compound, symmetry, case, method, remark, result
Au2Cu, I4/mmm, "Cd substituting for Au, 1 in 18", PBEsol, doubtful, substitution energy -0.21 eV
CaMgAu2, R-3m, "(11-20) slab, film thickness 11.6 Å", r2SCAN, -, surface energy 0.87 J/m²
CaIrO3-type MgGeO3, -, "(110) slab, film thickness 8.1 Å", r2SCAN, -, surface energy 1.70 J/m²
CdCl2, R-3m, "sheet, 1 layer", r2SCAN+D3(BJ), -, electron effective mass 0.47 electron masses
Cs2Sr2AsSb, P4mm, "neutral cesium monovacancy (VCs) (14-fold site), 24 atoms/cell", TASK, -, net spin moment of the cell 0.945 μB; largest spin moment on one atom 0.065 μB
Ta2NiSi2, C2/m, -, PBEsol+DMFT, -, largest lasting moment of a d shell in the paramagnet 0.033 μB; largest instantaneous moment of a d shell 0.973 μB; mass enhancement of the quasiparticles 1.041
LaIrAuGa2, P4/nmm, -, MACE-MPA-0 (machine-learned potential), -, formation energy -0.71 eV per atom
Li2SrPH, Cmcm, -, r2SCAN, -, electron effective mass 0.85 electron masses
ZrTiSe3Te, Pm, "As substituting for Te (next to 2 Ti and 1 Zr), 1 in 4", r2SCAN+D3(BJ), -, density of states within about 0.4 eV of the Fermi level 0.272 states/eV per atom
In2Ga5As6Sb, R3m, "neutral gallium on the arsenic site (GaAs) (site 4 of 6), 42-atom supercell, referenced to the pure elements", PBEsol, doubtful: it relaxed to a cell whose proportions differ from the given one's by over 8%, formation energy 1.76 eV
Ca3Mg4Y2, P-3m1, -, PET-OMAD-S (machine-learned potential), -, elastic constant C44 14.00 GPa; Poisson's ratio (Hill average) 0.279; longitudinal speed of sound in a polycrystal 4.485 km/s; transverse speed of sound in a polycrystal 2.485 km/s; elastic Debye temperature 267.1 K
Pd2Al, Pnma, "substitutional zinc impurity at the aluminum site (ZnAl), on 1 of 8 sublattice sites", PBEsol, -, density of states within about 0.4 eV of the Fermi level 0.356 states/eV per atom
WMn2, P6_3/mmc, -, PET-OMat-S (machine-learned potential), -, formation energy -0.14 eV per atom
Ta5W4Co, P4/mmm, -, r2SCAN+rVV10, -, volume 16.2 Å³ per atom
SrSnCdSb2, Cmc21, -, r2SCAN, -, density of states within about 0.4 eV of the Fermi level 0.130 states/eV per atom
Bi2Te3-type In2Te3, -, "substitutional phosphorus impurity at the indium site (PIn), on 1 of 14 sublattice sites", rVV10, doubtful: it relaxed to a cell whose proportions differ from the given one's by over 8%, substitution energy 0.97 eV